Computed values

aqueous [Fe(NH2OH)2(H2O)4]²⁺ ion, octahedral, quintet, ligand bound by 1 O on N and 1 amine N, protonated at O on N and amine N; ligand, in any protonation state: hydroxylamine | ωB97M-V/SMD//B3LYP-D4 with no outer waters | Wiberg bond order from Fe to the ligand's O on N: 0.24 | Wiberg bond order from Fe to the ligand's amine N: 0.18 | lowest Wiberg bond order from Fe to water: 0.14 | highest Wiberg bond order from Fe to water: 0.16